formula  symmetry  theory  total magnetic moment per atom [μ_B/atom]
BaNbO₂N  Pmc2₁  r2SCAN  0.0
BiAlBr₆  R3  r2SCAN+rVV10  0.0
RbSrCl₃  Pm-3m  rev-vdW-DF2  0.0
Hg₃HfSe₂F₆  P-3m1  r2SCAN+D4  0.0